Simulation summary

Compound	System	Method	Remark	Result
clean TiN(100)	reaction WOCl4 → WOCl3* + Cl* at a full inhibitor layer of butanethiol (bound by BuSH → C4H9S* + ½ H2; 5.6 per nm²), less one molecule per cell,, in-plane cell area 1.78 nm², pressure of the gas 10 Pa	transition-state theory on optB88-vdW//r²SCAN+rVV10	not checked against measurements; other bonds change too; the adsorbed precursor is ionized, so this holds only at about one per cell; the inhibitors move aside, over an unknown barrier; the reference layer relaxed to a lower form; the top may be a constrained point on the way into the layer; with estimated vibrations	log10 of the rate constant of the reaction from the adsorbed state in s⁻¹ (400 °C) 3.9
bare tungsten(110)	reaction [C4H9S]* + Hf(OtBu)4 → OtBu* + [C4H9S]Hf(OtBu)3 (Hf(OtBu)4 = tetrakis(tert-butoxo)hafnium) at a full inhibitor layer of butanethiol (bound by BuSH → C4H9S* + ½ H2; 6.1 per nm²), less one molecule per cell,, in-plane cell area 1.48 nm², pressure of the gas 10 Pa	transition-state theory on rev-vdW-DF2//r²SCAN+rVV10	not checked against measurements; from a constrained structure, not a true saddle; the reference layer relaxed to a lower form; with estimated vibrations	log10 of the rate constant of the reaction from the adsorbed state in s⁻¹ (250 °C) -75.8
amorphous SiO2 surface bearing 4.1 OH groups per nm²	reaction O-[C3H9Si]* + TiI4 → O-TiI3* + [C3H9Si]I at a full inhibitor layer of (dimethylamino)trimethylsilane (bound by SiMe3(NMe2) + H* → SiC3H9* + C2H7N; 2.8 per nm²), less one molecule per cell,, in-plane cell area 1.45 nm², pressure of the gas 10 Pa	transition-state theory on HSE06-D3(BJ)//r²SCAN+rVV10	not checked against measurements; one patch of a glass that a learned potential made; the slab has a lower form; with estimated vibrations	log10 of the rate constant of the reaction from the adsorbed state in s⁻¹ (400 °C) -2.2
amorphous HfO2 with 6.7 OH per nm²	reaction O-H* + Hf(NMe2)4 → O-Hf(NMe2)3* + HNMe2 (Hf(NMe2)4 = tetrakis(dimethylamido)hafnium) at a full inhibitor layer of hexanethiol (bound by HexSH + OH* → C6H13S* + H2O; 4.2 per nm²), less one molecule per cell,, 1.19 nm² cell, gas at 10 Pa	transition-state theory on HSE06-D3(BJ)//r²SCAN+rVV10	not checked against measurements; from a constrained structure, not a true saddle; one patch of a glass that a learned potential made; the top may be a constrained point on the way into the layer; with estimated vibrations	log10 of the rate constant of the reaction from the adsorbed state in s⁻¹ (250 °C) -4.0
bare copper(110)	reaction [C6H6N]* + HfCl4 → Cl* + [C6H6N]HfCl3* at a full inhibitor layer of aniline (bound by aniline → C6H6N* + ½ H2; 3.7 per nm²), in-plane cell area 1.08 nm², pressure of the gas 10 Pa	transition-state theory on rev-vdW-DF2//r²SCAN+rVV10	not checked against measurements; the top may be a constrained point on the way into the layer; with estimated vibrations	log10 of the rate constant of the reaction from the adsorbed state in s⁻¹ (250 °C) 5.4
bare ruthenium(0001)	reaction [C3H3N2]* + Ru(tmm)(CO)3 → [C3H3N2]Ru(tmm)(CO)2* + CO (Ru(tmm)(CO)3 = tricarbonyl(trimethylenemethane)ruthenium) at a full inhibitor layer of imidazole (bound by imidazole → C3H3N2* + ½ H2; 4.4 per nm²), less one molecule per cell,, in-plane cell area 1.57 nm², pressure of the gas 10 Pa	transition-state theory on optB88-vdW//r²SCAN+rVV10	not checked against measurements; from a constrained structure, not a true saddle; other bonds change too; the top may be a constrained point on the way into the layer; with estimated vibrations	log10 of the rate constant of the reaction from the adsorbed state in s⁻¹ (250 °C) -3.7